## Cl5 Na2 Y1 (space group Cmcm)
r2SCAN+rVV10 results
electron effective mass me* along the a direction: 0.89 m₀
me* along b: 5.3 m₀

## RbC6HO4Cl2·2H2O (space group P21/c)
r2SCAN+rVV10 results
me* along b: 1.1 m₀